Computed values

1. La$_3$SnSb$_2$ (space group Immm, No. 71), neutral Sn-on-Sb antisite, 30-atom host supercell, chemical potentials taken from the elemental phases: PBEsol E$_{form}$ 1.35 eV
2. In$_2$Ga$_2$N$_3$As (space group R3m, No. 160), Pb atom occupying an In lattice site (4-fold site), substituted fraction x = 1/8: r2SCAN a-axis length 3.573 angstrom, unit-cell parameter c 35.45 angstrom, mean dopant–neighbour distance over the 4 closest atoms 2.299 angstrom, relative change in volume per atom 1.550 %
3. SrLa2Ag (space group P4mm), neutral La-on-Sr antisite, 32-atom cell, from the pure elements: PBEsol E$_{form}$ 0.08 eV
4. Ca$_5$Bi$_3$O$_{12}$ (space group P$\bar{6}$2m, No. 189), neutral Bi self-interstitial, 40-atom host supercell, chemical potentials taken from the elemental phases: r2SCAN-L (remark: doubtful: it includes the strain energy of another functional's geometry) E$_{form}$ -0.08 eV
5. Mn3P (space group Cmcm), (001) surface, 3.4 Å film: PBEsol (remark: not the ground state) specific surface energy 2.72 J/m2
6. Co$_5$Al$_4$Ge (space group P4/mmm, No. 123), Ni atom occupying a Co lattice site (site 2 of 3), substituted fraction x = 1/20: N12 DOS within ~0.4 eV of E$_F$ 0.541 states/eV per atom, spin polarization near the Fermi level 9.66 %, net spin magnetization integrated over the cell 5.584 μ_B, largest atomic spin magnetic moment 0.564 μ_B
7. Zr$_4$MoIr$_3$ (space group I4/mmm, No. 139), Ru atom occupying an Ir lattice site (site 2 of 2), substituted fraction x = 1/12: r2SCAN+rVV10 DOS within ~0.4 eV of E$_F$ 0.426 states/eV per atom
8. CsInBiH(11$\bar{2}$0) slab (space group P3m1, No. 156), 9.5 Å slab: HSE06 specific surface energy 0.30 J/m2
9. chalcopyrite AgAlSe2 (space group I-42d), V substituting for Ag, 10% V: r2SCAN net spin magnetization integrated over the cell 3.929 μ_B, largest atomic spin magnetic moment 2.998 μ_B
10. Sc$_2$BiSbS$_4$ (space group C2, No. 5): HSE06 calculated band gap 0.00 eV
11. RbZn$_4$P$_3$ (space group R$\bar{3}$m, No. 166), neutral O in an interstitial position, 32-atom host supercell, chemical potentials taken from the elemental phases: GAM (remark: doubtful: it includes the strain energy of another functional's geometry) E$_{form}$ -1.65 eV
12. Cu$_2$CdSnSSe$_3$ (space group Cm, No. 8): HSE06 calculated HOMO-LUMO gap 0.819 eV
13. TaPt$_4$ (space group I4/m, No. 87): r2SCAN+SOC DOS within ~0.2 eV of E$_F$ 0.867 states/eV per atom
14. Ca$_3$PBr$_3$ (space group Pm$\bar{3}$m, No. 221), Cu atom occupying a Ca lattice site, 16.7% Cu-doped: PBEsol (remark: doubtful: the moment doesn't fit the electron count, so bands are partly filled on this k-mesh) calculated largest gap near E$_F$ 1.721 eV, calculated HOMO-LUMO gap 0.000 eV
15. Sn3Ge4S3Te4 (space group Cm): r2SCAN E$_f$ -0.17 eV/atom
16. La$_3$Ni$_8$Au (space group Cm, No. 8), neutral vacant La site (next to 4 La and 12 Ni), 36-atom host supercell, chemical potentials taken from the elemental phases: r2SCAN+SOC (remark: doubtful: it includes the strain energy of another functional's geometry) E$_{form}$ 1.28 eV
17. ZnGaAlS$_4$ (space group I$\bar{4}$, No. 82), Bi atom occupying a Zn lattice site, substituted fraction x = 1/5: HSE06@PBE calculated largest gap near E$_F$ 2.005 eV, calculated HOMO-LUMO gap 0.821 eV, net spin magnetization integrated over the cell 1 μ_B, largest atomic spin magnetic moment 0.216 μ_B
18. Pt$_5$Al(10$\bar{1}$0) slab (space group P$\bar{6}$2m, No. 189), 16.6 Å slab: rev-vdW-DF2 vacuum work function 5.54 eV
19. RbNa$_5$As$_2$ (space group Immm, No. 71), neutral vacant Rb site, calculated in a cell of 32 atoms: PBEsol (remark: doubtful: the moment doesn't fit the electron count, so bands are partly filled on this k-mesh) calculated HOMO-LUMO gap 0.000 eV
20. Ni2SmGe2 (space group I4/mmm): PBEsol calculated band gap 0.00 eV
21. AgInSeTe(11$\bar{2}$0) slab (space group R3m, No. 160), 6.7 Å slab: PBEsol VBM depth below vacuum 5.14 eV
22. NiCo$_2$Te$_4$ (space group I4$_1$/amd, No. 141): TM DOS within ~0.4 eV of E$_F$ 0.436 states/eV per atom
23. Zr$_5$S$_2$ (space group C2/c, No. 15): PBEsol (remark: without LO-TO splitting) highest-frequency Γ mode without LO–TO splitting 375 cm⁻¹
24. BaCrS3 (space group P63/mmc), (10-10) surface, 22.8 Å film: HSE06 (remark: doubtful: it includes the strain energy of another functional's geometry) specific surface energy 0.22 J/m2